Calculated properties

Task: estimate the DFT-HSE06 result for Ga3Ni2CoZr3 (space group P-62m).
Answer: volume 15.4 Å³/atom